* rock-salt PbSe [Fm-3m], (110) surface, 11.0 Å film: r2SCAN E$_{vac}$ − E$_{VBM}$ 4.6 eV